DFT results

r2SCAN run on amorphous InGaZnO4, O vacancy holding two H (charge +1; as two H on metals; the missing O was bonded to 1 Ga and 2 Zn; nearest metals Zn at 1.7 Å, Zn at 2.6 Å, Ga at 3.5 Å, Zn at 3.5 Å and Zn at 3.5 Å) (remark: not checked against measurements; a learned potential made the glass; this form is never the stable one in HSE06) finished: overall ESR hyperfine broadening from In, Ga and H nuclei (standard deviation σ) = 15.5 mT, standard deviation of the complete electron paramagnetic resonance line shape from hyperfine coupling to all indium, gallium and hydrogen nuclei but the single largest contributor = 8.7 mT, spin participation ratio (as a fraction of a cell of about 170 atoms) = 0.037